Computed values

- AgSn [R-3m]: r2SCAN+D3(BJ) (remark: doubtful) mean magnitude of the group velocity on the Fermi surface 12.88 10⁵ m/s
- TaC [P6₃/mmc, #194]: revPBE (remark: doubtful) mean magnitude of the group velocity on the Fermi surface 5.923 10⁵ m/s
- InBC [P6̄m2, #187]: DFT (LDA) mean magnitude of the group velocity on the Fermi surface 6.881 10⁵ m/s
- NiCoO₂ [R3̄m, #166], on the lattice of PtCoO2: DFT-PBE mean magnitude of the group velocity on the Fermi surface 1.843 10⁵ m/s, largest single-site spin moment (m_max) 0.000 Bohr magnetons
- Ag2CuSn [P3m1]: DFT (LDA) (remark: doubtful) mean magnitude of the group velocity on the Fermi surface 9.675 10⁵ m/s
- TiCuAl2 [R3m]: AM05 (remark: doubtful) mean magnitude of the group velocity on the Fermi surface 3.153 10⁵ m/s
- BaSb₂ [C2/m, #12]: SCAN mean magnitude of the group velocity on the Fermi surface 6.453 10⁵ m/s
- hcp Re [P6₃/mmc, #194], +2% biaxial strain in the (11-20) plane: DFT-PBE (remark: doubtful) mean magnitude of the group velocity on the Fermi surface 4.944 10⁵ m/s
- hcp Cd [P63/mmc], +2% biaxial strain in the (0001) plane: AM05 (remark: doubtful) mean magnitude of the group velocity on the Fermi surface 11.83 10⁵ m/s
- full-Heusler TiCo₂Sn: DFT-r2SCAN mean magnitude of the group velocity on the Fermi surface 4.521 10⁵ m/s, G_Hill 91.70 GPa, Young's modulus (Voigt–Reuss–Hill average) 233.5 GPa, elastic stiffness c11 259.3 GPa, elastic stiffness c12 127.7 GPa, elastic stiffness c44 114.5 GPa
- Y2RhZn [P4/mmm], -3% biaxial strain in the (001) plane: DFT-r2SCAN (remark: doubtful) mean magnitude of the group velocity on the Fermi surface 3.968 10⁵ m/s
- Li3Ge [Fm-3m]: RPBE mean magnitude of the group velocity on the Fermi surface 7.417 10⁵ m/s
- L12 TiCo3 [Pm-3m]: AM05 (remark: doubtful) mean magnitude of the group velocity on the Fermi surface 2.242 10⁵ m/s
- AuIn [P-3m1]: DFT-r2SCAN (remark: doubtful) mean magnitude of the group velocity on the Fermi surface 9.099 10⁵ m/s
- RuPt₂Ni [P4/mmm, #123], -1.2% uniaxial strain along [110]: DFT-PBE (remark: doubtful) mean magnitude of the group velocity on the Fermi surface 2.636 10⁵ m/s
- TiS₂ [P3̄m1, #164], +1.5% biaxial strain in the (0001) plane, other dimensions held: PBE+D3(BJ) mean magnitude of the group velocity on the Fermi surface 2.972 10⁵ m/s, elastic strain energy 3.741 meV atom⁻¹, average in-plane stress (tensile positive) 2.498 GPa